First-principles data

4H-silicon carbide, hydrogen-magnesium pair (H<sub>i</sub>–Mg<sub>Si</sub>), 4H polytype, charge 0, spin 1/2, on the quasi-cubic site of Si, about C1 symmetry, nucleus: C with 3 Si at 1.82 to 1.84 Å and 1 Mg at 2.06 Å, 3.5 Å from the atom with the most spin / DD-PBE0 on HSE06 geometries / carbon-13 contact hyperfine coupling 10.4 MHz / ¹³C anisotropic hyperfine parameter b (A∥ = a + 2b) 13.4 MHz / spin density integrated over the atom's Voronoi cell 0.129 electrons